Simulation summary

- (301)/[010] symmetric tilt GB of rutile SnO2: DFT (r2SCAN) (remark: from thin grains and few k-points, so it can be tenths of an eV off) highest occupied level relative to the bulk valence band maximum -0.05 eV, lowest empty level relative to the bulk conduction band minimum 0.02 eV
- beta-Ga2O3 (-401) twin GB: DFT (PBEsol) (remark: from thin grains and few k-points, so it can be tenths of an eV off; the two grains' band edges are offset, which narrows the gap) highest occupied level relative to the bulk valence band maximum 0.25 eV, lowest empty level relative to the bulk conduction band minimum -0.06 eV
- (011) twin boundary in monoclinic HfO2: DFT (r2SCAN) (remark: from thin grains and few k-points, so it can be tenths of an eV off; the two grains' band edges are offset, which narrows the gap; may depend on the cell's size) highest occupied level relative to the bulk valence band maximum 0.05 eV, lowest empty level relative to the bulk conduction band minimum 0.21 eV
- the Σ67 (337)[1-10] symmetric tilt grain boundary in diamond-cubic Ge: DFT (r2SCAN) (remark: from thin grains and few k-points, so it can be tenths of an eV off; a lower structure may exist; may depend on the cell's size) highest occupied level relative to the bulk valence band maximum -0.27 eV, lowest empty level relative to the bulk conduction band minimum -0.09 eV
- (102)/[010] symmetric tilt GB of rutile TiO2: DFT (r2SCAN) (remark: from thin grains and few k-points, so it can be tenths of an eV off; may depend on the cell's size) highest occupied level relative to the bulk valence band maximum -0.08 eV, lowest empty level relative to the bulk conduction band minimum 0.09 eV
- Σ3 (110) twist grain boundary in diamond-cubic C: DFT (r2SCAN) (remark: from thin grains and few k-points, so it can be tenths of an eV off) highest occupied level relative to the bulk valence band maximum -0.12 eV, lowest empty level relative to the bulk conduction band minimum -0.13 eV
- the Σ3 (111)[1-10] symmetric tilt grain boundary in diamond-cubic Si: DFT (PBEsol) (remark: from thin grains and few k-points, so it can be tenths of an eV off) highest occupied level relative to the bulk valence band maximum 0.05 eV, lowest empty level relative to the bulk conduction band minimum 0.20 eV